1. Zn2NbMg (space group Fm-3m): HSE06 min. optical phonon freq. at Γ (imag. as negative) 147.7 cm⁻¹
2. Al2Os2YB (space group P4/mmm): PET-OMat-S (machine-learned potential) min. optical phonon freq. at Γ (imag. as negative) 76.19 cm⁻¹